First-principles data

cubic trimolybdenum silicide (Mo3Si) (Pm-3n), point defect Cl_i / RPBE (remark: not checked against measurements; a host atom left its site as it relaxed) / formation energy above that of the most favorable Cl site, at the Mo-rich extreme where the formation energy of a native defect falls to zero: 4.28 eV / formation energy above that of the most favorable Cl site, at the Si-rich extreme where the formation energy of a native defect falls to zero: 3.99 eV / defect formation energy relative to the lowest-energy Cl site, with chemical potentials halfway between their extremes: 3.56 eV